rev-vdW-DF2//r²SCAN+rVV10 predicts that acetylacetone (enol) adsorbed on fluorinated rutile SnO2(110), with 4.7 terminal F and 4.7 bridging F per nm² (coverage 0.78 per nm², intact) (remark: not checked against measurements; depends on the slab's thickness) has an adsorbate binding energy E$_b$ (more negative = stronger binding) of -0.76 eV. r2SCAN gives an Ag$_{Ta}$ center in TaC (Fm$\bar{3}$m) (remark: not checked against measurements) a dissolution energy of Ag with elemental bulk Ag and Ta as reference states of 5.61 eV.